* CdHgZn2Te4 [Pm]: PBEsol B_0 46 GPa
* Rb4HClBr2 [P2/m]: PBEsol B_0 14 GPa
* La2CoPtGa4Al8 [I4/mmm]: r2SCAN B_0 99 GPa
* Hf4Rh4Sb3As [P-43m]: PBEsol B_0 160 GPa
* RbNaMoF6 [P312]: PBEsol B_0 21 GPa
* VMoSiC3 [P3m1]: PET-OMat-S (machine-learned potential) B_0 201 GPa
* SrCu3Ge4O12 [Im-3], on the lattice of SrCu3Sn4O12: PBEsol (remark: doubtful: two programs disagree under PBEsol) B_0 96 GPa
* PbGeSeO6 [P312], on the lattice of PbGeTeO6: PBEsol B_0 84 GPa
* V5OsSi2 [P-4m2]: PBEsol B_0 241 GPa
* KGdRu2O6 [P4/mmm]: SevenNet-l3i5 (machine-learned potential) B_0 177 GPa
* TaV2Ti2Si10 [I4/mmm]: MACE-MPA-0 (machine-learned potential) B_0 170 GPa
* V5MoC4 [P4/m]: PBEsol B_0 313 GPa
* Mn3Fe2Pd [P3m1]: r2SCAN (remark: not the ground state) B_0 101 GPa
* ordered ScP0.5As0.5 [R-3m]: PBEsol B_0 98 GPa
* Hf4MoN4 [I4/m], on the lattice of Hf4ZrN4: PBEsol B_0 202 GPa
* TiGaPt10P2 [I4/mmm]: PET-MAD-S 1.6 (machine-learned potential) B_0 200 GPa
* orthorhombic CaTiO3 [Pnma]: PBEsol B_0 186 GPa [expt.: bulk modulus 177 GPa (perovskite, isotropic aggregate)]
* Sn5S3Se2 [Immm]: PBEsol B_0 59 GPa
* In3Al4AsP6 [R3m]: PET-OMAD-S (machine-learned potential) B_0 72 GPa
* CaPdBN [P4/nmm]: SevenNet-l3i5 (machine-learned potential) B_0 103 GPa
* NbMo11 [Immm]: MACE-MPA-0 (machine-learned potential) B_0 308 GPa
* Pd: MACE-MPA-0 (machine-learned potential) B_0 141 GPa [expt.: bulk modulus 180 GPa (fcc)]
* Na2GaBO4 [I-4]: SevenNet-l3i5 (machine-learned potential) B_0 97 GPa
* Pb2AlNbO6 [Fm-3m]: r2SCAN B_0 190 GPa
* ordered YSe0.8S0.2 [I4/mmm]: PET-OMAD-S (machine-learned potential) B_0 86 GPa
* Rb2NiBr5 [I4mm]: PET-OMat-S (machine-learned potential) B_0 11 GPa
* La2Cr2C3 [C2/m]: PET-OMat-S (machine-learned potential) B_0 103 GPa
* Ba3CoC4 [C2/m]: PBEsol B_0 51 GPa
* Ir7Cd [Fm-3m], on the lattice of Ir7Ga: HSE06 B_0 398 GPa
* ZrGeO4 [I-4m2]: SevenNet-l3i5+D3(BJ) (machine-learned potential) B_0 169 GPa [expt.: ZrGeO4 (I41/a): bulk modulus 238 GPa]
* Pt2B [P4/mmm]: HSE06 B_0 281 GPa
* PdAuCu2In8 [I4/mmm]: HSE06 B_0 68 GPa